tetragonal MnCu₅P (No. 123) by r2SCAN (remark: doubtful: it includes the strain energy of another functional's geometry) => formation energy 0.01 eV per atom
trigonal TaWV₂S₈ (No. 156) by PBEsol (remark: doubtful: it includes the strain energy of another functional's geometry) => formation energy -1.04 eV per atom
tetragonal YTi₂As₃ (No. 139) by SevenNet-l3i5 (machine-learned potential) => formation energy -0.97 eV per atom
tetragonal Nb₂TaAl (No. 123) by r2SCAN => formation energy -0.20 eV per atom
In4B2N3As3 (P3m1) by MACE-MPA-0 (machine-learned potential) (remark: doubtful: it relaxed to a cell whose proportions differ from the given one's by over 8%) => formation energy 0.36 eV per atom
In3NSb2 (Cm) by HSE06 (remark: doubtful: it includes the strain energy of another functional's geometry) => formation energy 0.26 eV per atom
monoclinic Y₃Lu₃Ta₂O₁₄ (No. 5) by LDA (remark: doubtful: it includes the strain energy of another functional's geometry) => formation energy -3.75 eV per atom
tetragonal Ca₅Au₄Mg (No. 123) by OFR2 (remark: doubtful: it includes the strain energy of another functional's geometry) => formation energy -0.61 eV per atom
Ba2SrSn3O9 (P4/mmm) by PBEsol => formation energy -2.33 eV per atom
Co5Pt6 (Immm) by HSE06 (remark: doubtful: it relaxed to a cell whose proportions differ from the given one's by over 8%) => formation energy -0.38 eV per atom
KTe3 (C2/m) by r2SCAN (remark: doubtful: it includes the strain energy of another functional's geometry) => formation energy -0.47 eV per atom
tetragonal YGa₃ (No. 139) by PBEsol+SOC (remark: doubtful: it includes the strain energy of another functional's geometry) => formation energy -0.52 eV per atom